Within DFT (r2SCAN), Co on the Ni site (Co_Ni) in ZnNiRuHf (Pmmm) (substituted fraction x = 1/8) is found to have a N(E) within ~0.4 eV of E_F of 0.278 states/eV per atom.

Within hybrid DFT (HSE06), a neutral Ga vacancy in SrGaSi (I41md) (30-atom cell, from the pure elements) (remark: doubtful: it includes the strain energy of another functional's geometry) is found to have an energy of formation of 0.96 eV.

I on the Te site (I_Te) in NbCu3S2Te2 (Cmm2) (substituted fraction x = 1/8) was studied in DFT-PBEsol (remark: doubtful), where its total spin magnetic moment of the cell equals 0.152 μB and its max. atomic spin moment m_s equals 0.050 μB.

Ni substituting for Rh in Mg2RhSn (P63/mmc) (1 in 8) was studied in MACE-MPA-0 (machine-learned potential), where its substitution energy equals 0.87 eV.

The (110) surface of Fr2ScAgCl6 (Fm-3m) (7.3 Å film) was studied in DFT-PBEsol, where its ionization potential (IP) equals 6.61 eV.

Within r²SCAN+rVV10, W substituting for Mo in ZnTeMoO6 (P21212) (1 in 4) is found to have a calculated widest band gap in the vicinity of the Fermi level of 3.266 eV and a calculated HOMO-LUMO energy gap ΔE_HL of 3.266 eV.

Within hybrid DFT (HSE06), a (110) slab of Zr6N5 (C2/m) (thickness t = 9.3 Å) is found to have a N(E) within ~0.2 eV of E_F of 0.355 states/eV per atom.

Within DFT-PBEsol, Ir on the vanadium site (Ir_V) in shcherbinaite (vanadium pentoxide) (substituted fraction x = 1/8) is found to have a calculated HOMO-LUMO energy gap ΔE_HL of 0.260 eV.